Al(CH3CH(CH2)CH3)3 adsorbed on Al/Ni-terminated NiAl(110) precovered with 1.2 iPr-amd per nm², 1.64 nm² cell, iPr-amd: N,N'-diisopropylacetamidinate | rev-vdW-DF2 (remark: it may split as it lands) | Bader net charge Q_ads: -0.05 e | work-function difference between the surface with and without the adsorbate: 0.10 eV | top harmonic vibrational frequency of the adsorbed species: 3003 cm⁻¹
(2×1) Ge(100) with H on every dimer atom, one each, after 4.7 nm⁻² of the H is displaced by F, removal of one surface atom as GeF(g), 1.28 nm² cell | rev-vdW-DF2//r²SCAN+rVV10 (remark: not checked against measurements; an upper bound) | E_removal (easiest site found, any ligands from the surface): 3.61 eV